Within optB88-vdW, Al_Ge (site 3 of 7) in Sn3Ge7Si2 [Cm, #8] (1 in every 21 substituted) is found to have a DOS within ~0.4 eV of EF of 0.127 states/eV per atom.
Within HSE06, Cd substituting for Al (next to 4 Cu) in CoCu3Al5 [C2] (1 in 20) (remark: doubtful: the cells may be in different spin or electronic states, so their differences needn't come from the stated change) is found to have a DOS within ~0.4 eV of EF of 0.279 states/eV per atom, a spin polarization ratio near the Fermi energy of -1.46 %, a total spin moment ms of the cell of 7.807 μ_B and a largest atomic spin magnetic moment of 2.043 μ_B.
ZnCu3S4 [P-43m, #215] was studied in PBEsol (remark: doubtful), where its energy of mixing ΔE_mix (reference states: ZnS and CuS, both in space group F-43m) equals 34.22 meV/atom.
Sb_Se in Rb2Cd2OSe2 [C2/m, #12] (1 in every 8 substituted) was studied in r²SCAN, where its lattice parameter along the a axis equals 13.31 Å, its length of lattice vector b equals 4.270 Å, its unit-cell edge length c equals 7.951 Å, its ⟨dNN⟩ (dopant site, 3-fold coordination) equals 2.831 Å and its change in average atomic volume equals 1.987 %.
Within r²SCAN, Ti substituting for Yb in YbAs [Fm-3m] (1 in 16) (remark: doubtful) is found to have a lattice parameter along the a axis of 5.738 Å and a ⟨dNN⟩ (dopant site, 6-fold coordination) of 2.691 Å.
Within PET-MAD-S 1.6 (machine-learned potential), HfPt2Si2 [I4/mmm, #139] (remark: without LO-TO splitting) is found to have a highest Γ-point phonon frequency of 573 1/cm.
Within r²SCAN, V3Cr5(110) [P4/mmm, #123] (6.1 Å thick layer) is found to have a mean distance to the closest neighbouring atom of 2.420 Å, a geometric slab thickness excluding atomic radii of 4.135 Å and a shortest interatomic distance of 2.350 Å.
A two-dimensional (2D) nanosheet of InGaSeTe [P63mc, #186] (3L) was studied in rVV10, where its cleaving energy equals 0.3 J m-2.